NiSiP4 (P21212), no spin
functional: r2SCAN meta-GGA
ΔHf: -0.28 eV/atom

NdTeBr (P4/nmm, #129)
functional: DFT (PBE)
atomic volume: 29.9 A^3/atom

Nb₂O₂F₃ (C2/c, #15)
functional: DFT (PBE)
ΔHf: -2.75 eV/atom

Bi2O2(NO2)Cl (Cmm2)
functional: r2SCAN meta-GGA
ΔHf: -0.91 eV/atom

MnFe2IrO8 (P2)
functional: r2SCAN meta-GGA
total magnetic moment per atom: 0.01 μB per atom

Cs₂KCrF₅ (I4/mmm, #139)
functional: r²SCAN+U+rVV10
atomic volume: 19.7 A^3/atom

elpasolite Cs₂NaLaI₆
functional: HSE06 hybrid DFT
theoretical min. direct gap: 4.22 eV

NiBe₈B (R3m, #160)
functional: r2SCAN meta-GGA
D_calc: 3.02 g/cm³
cohesive energy per atom: 4.09 eV/atom
DOS(EF): 0.18 per eV per atom

LaFe3Ge (Cm)
functional: r2SCAN meta-GGA
D_calc: 7.05 g/cm³
decomposition energy (negative if stable): 411 meV atom⁻¹
cohesive energy per atom: 4.33 eV/atom
DOS(EF): 0.54 per eV per atom

trirutile Al₂TeO₆
functional: HSE06 hybrid DFT
theoretical energy gap: 4.24 eV

huntite-type YGa₃(BO₃)₄
functional: HSE06 hybrid DFT
theoretical min. direct gap: 7.02 eV
D_calc: 4.62 g/cm³
decomposition energy (negative if stable): 4 meV atom⁻¹

Al(CN2)(NH2) (Ima2)
functional: DFT (PBE)
D_calc: 1.07 g/cm³
cohesive energy per atom: 5.01 eV/atom

BaLu₃ZrN₅ (P2₁/m, #11)
functional: r2SCAN meta-GGA
ΔHf: -1.77 eV/atom

LiZrPtZn (F-43m)
functional: r2SCAN meta-GGA
ΔHf: -0.67 eV/atom

Sn₂TaO₂F₅ (P-1, #2), NM calculation
functional: r²SCAN+rVV10
ΔHf: -2.73 eV/atom

BaPd₃O₆ (C2/m, #12)
functional: r²SCAN+rVV10
largest local moment: 1.21 μ_B
μ_0M_s: 0.00 T
min(E_non-FM) − EFM: -7 meV per magnetic atom

Y₈P₃I₈ (P-3m1, #164)
functional: r²SCAN+rVV10
atomic volume: 31.7 A^3/atom

CuNi2O3 (C2/m)
functional: r2SCAN meta-GGA
total magnetic moment per atom: 0.00 μB per atom

NiBO₃ (R-3, #148), compare: mixture
functional: RPBE
RPBE equilibrium volume: 8.81 A^3/atom
formation energy computed using the RPBE functional: -1.335 eV/atom
maximum atomic moment m_max at the RPBE level: 1.41 μ_B

Sr₃PF₃ (Pm-3m, #221)
functional: HSE06 hybrid DFT
theoretical energy gap: 2.64 eV

GdPd2Sn (Fm-3m), compare: structure
functional: DFT (PBEsol)
volume V from the PBE functional revised for solids (PBEsol): 19.05 A^3/atom
energy of formation ΔEf (GGA-PBEsol): -0.851 eV/atom
PBEsol max. site moment: 6.96 μ_B

tetragonal PCl₅
functional: r²SCAN+D4
theoretical energy gap: 2.21 eV

TcO(SeO₃) (C2/m, #12)
functional: r²SCAN+rVV10
atomic volume: 12.4 A^3/atom

K₂PdI₆ (P4/mnc, #128)
functional: HSE06 hybrid DFT
theoretical energy gap: 0.79 eV

MgCoFe4O8 (F-43m), element: Fe
functional: PBEsol+U+V (U and V by linear response)
largest atomic magnetic moment from PBEsol+U+V: 3.96 μ_B

TiHg (P4/mmm, #123), NM calculation
functional: r2SCAN meta-GGA
B0: 121 GPa

Sc₂Cu₃Sn₃ (P6₃/mcm, #193), NM calculation
functional: r2SCAN meta-GGA
ΔHf: -0.28 eV/atom

FeOsO₄ (Pnc2, #30)
functional: r²SCAN+U
ΔHf: -1.42 eV/atom

RbBaCrO₄ (Ama2, #40)
functional: r²SCAN+U
ΔHf: -2.36 eV/atom

Ba₂Ag₂NiO₂Se₂ (I4/mmm, #139), double counting: following, kelvin: 600
functional: PBEsol+DMFT at 600 K, paramagnetic
PM-state E_gap (DMFT): 1.7 eV
largest long-lived local moment along one axis in paramagnetic DMFT: 1.9 μ_B
largest equal-time local moment ⟨m_z²⟩^(1/2) from dynamical mean-field theory (DMFT): 1.91 μ_B

C₄O₄N₂SBr₂ (C2/c, #15)
functional: r²SCAN+D4
D_calc: 2.55 g/cm³
decomposition energy (negative if stable): 728 meV atom⁻¹

Sc₂MgMn₃P₃ (Amm2, #38)
functional: r2SCAN meta-GGA
D_calc: 4.45 g/cm³
decomposition energy (negative if stable): 63 meV atom⁻¹
cohesive energy per atom: 4.20 eV/atom
DOS(EF): 0.22 per eV per atom